Simulation summary

Calculations on the band of the bend of SiH bonded to three Si (8 modes per cell) at the reacting site before the step Si-H* + Hf(OMe)4 → Si-Hf(OMe)3* + MeOH on H/Si(100)-(2×1) at 1 ML coverage (one H on each dimerized Si) (1.2 nm² per periodic cell) with GGA-PBEsol yield a harmonic wavenumber (intensity-weighted mean) of 584 cm-1.
With GGA-PBEsol, we obtain for the band of the O-H stretch of OH bonded to Mo (one mode per cell) at the reacting site after the step O-MoO2Cl* + H2O → O-MoO2(OH)* + HCl (earlier: MoO2Cl2 binds at O-H and loses Cl as HCl) on hydroxylated monoclinic HfO2(-111), with 2.3 terminal OH and 2.3 bridging OH per nm² (1.3 nm² cell) (remark: such values missed their lab check in r2SCAN+rVV10; the product may have lower forms) a harmonic wavenumber of 3706 cm-1.
Calculations on the band of the torsion of OH bonded to Ga (one mode per cell) at the reacting site before the step O-H* + O-AlMe2* → (O)2AlMe* + CH4 (earlier: AlMe3 monomer binds at O-H and loses Me as CH4) on amorphous InGaZnO$_{4}$ with a surface OH density of 6.9 nm⁻² (1.2 nm² per periodic cell) with r²SCAN+rVV10 (remark: such values missed their lab check in r2SCAN+rVV10; one small patch, and a learned potential made the glass; noisy force constants) yield a harmonic wavenumber of 398 cm-1 and a harmonic wavenumber with D in place of H of 291 cm-1.
Calculations on the band of the torsion of CH3 bonded to three Ru (mixed with the rock of CH3 bonded to three Ru; 3 modes per cell) at the reacting site after the step AlMe2* → AlMe* + Me* (earlier: AlMe3 monomer dissociates at its bond to Me) on bare Ru(0001) surface (1.0 nm² per periodic cell) with r²SCAN+rVV10 (remark: such values missed their lab check in r2SCAN+rVV10; one Me had left the Al atom beforehand, which the equation doesn't show; the product may have lower forms) yield a harmonic wavenumber (intensity-weighted mean) of 481 cm-1 and a harmonic wavenumber with D in place of H of 341 cm-1.
Calculations on a complex of P-site C and In-site Si in ZB indium(III) phosphide (charge 0, C3v symmetry, local vibrational mode: the 2nd highest of 6 found about its light atoms, 2-fold degenerate) with HSE06 at r²SCAN's lattice (remark: further local modes may be missing) yield a harmonic wavenumber (64-site cell, one k-point) of 494 cm-1.
With rev-vdW-DF2, we obtain for the band of the Si-O stretch of OH bonded to Si (one mode per cell) at the reacting site after the step Hf-O-H* + Ti(OMe)4 → Hf-O-Ti(OMe)3* + MeOH (earlier: HfCl4 binds at O-H and loses Cl as HCl, then H2O replaces the grafted group's Cl with OH, releasing HCl (three times)) on (101) surface of α-cristobalite SiO$_{2}$ with 4.9 Q³ silanols/nm² (1.6 nm² per periodic cell) (remark: such values missed their lab check in r2SCAN+rVV10; the product may have lower forms) a harmonic wavenumber of 919 cm-1.
With r²SCAN+rVV10, we obtain for the band of the bend of OH bonded to Si (mixed with the Si-O stretch of OH bonded to Si; the lower in wavenumber of 2 such; one mode per cell) at the reacting site after the step O-H* + HfCl4 → O-HfCl3* + HCl on β-Si3N4(0001) with 6.0 OH and 6.0 NH per nm² (1.5 nm² cell) (remark: such values missed their lab check in r2SCAN+rVV10; the product may have lower forms) a harmonic wavenumber of 843 cm-1.
With PBEsol at r²SCAN's lattice, we obtain for a complex of a B-site vacancy and interstitial H in c-boron nitride (charge -1, C1 but nearly C3v symmetry, local vibrational mode: the highest of 2, mainly a stretch of N-H) a harmonic wavenumber of 2838 cm-1.
With GGA-PBEsol, we obtain for the band of the C-C stretch of CH bonded to two C and Ru (mixed with the bend of CH bonded to two C and Ru; the higher in wavenumber of 2 such; 4 modes per cell) at the reacting site after the step RuCp2 → C10H9Ru* + H* (RuCp2 dissociates at a C-H bond of a ring) on Ir(111) with 0.25 ML of O in fcc hollows, (2×2) (1.0 nm² per periodic cell) (remark: such values missed their lab check in r2SCAN+rVV10; the product may have lower forms) a harmonic wavenumber (intensity-weighted mean) of 1353 cm-1.
Calculations on a complex of S-site N and Mo-site Ta in 2H-molybdenum disulphide [P6$_{3}$/mmc] (2H polytype, at the measured lattice, charge -1, Cs symmetry, local vibrational mode: the highest of 3, mainly a stretch of Ta-N) with GGA-PBEsol yield a harmonic wavenumber of 593 cm-1.
Calculations on the band of the Mo-O stretch of O bonded to Ge and Mo (one mode per cell) at the reacting site after the step MoO2Cl2 → MoO2Cl* + Cl* on clean p(2×2)-reconstructed Ge(100) surface with asymmetric dimers (1.3 nm² per periodic cell) with r²SCAN+rVV10 (remark: the product may have lower forms) yield a harmonic wavenumber of 697 cm-1.
With HSE06 at r²SCAN's lattice, we obtain for N on C's site next to P on Si's site in 4H-SiC [P63mc] (4H polytype, charge 0, Cs symmetry, local vibrational mode: the 2nd highest of 3, mostly of atoms other than the defect's P and N, in a phonon gap) (remark: its lab check passed, but had no case like this) a harmonic wavenumber of 704 cm-1.